DFT results

B3 beryllium telluride, ε_biax = -0.8% in the (111) plane; DFT-r2SCAN; hole eff. mass (directional harmonic avg.): 0.287 m₀; E(ε) − E(0): 1.325 meV atom⁻¹; mean in-plane normal stress in the tension-positive convention: -1.193 GPa
BaGe4O9 in P321; DFT-HSE06; theoretical band-gap energy: 5.22 eV
Co₃Cu₃Al₂ in Amm2, ε_biax = +0.75% in the (001) plane; EAM (force field); E(ε) − E(0): 0.555 meV atom⁻¹; mean in-plane normal stress in the tension-positive convention: 0.922 GPa
Sr2ZrIrO6 in C2/m; DFT (LDA); density of states within about 0.2 eV of the Fermi energy: 0.542 states/eV per atom; largest local magnetic moment (spin contribution): 0.000 μ_B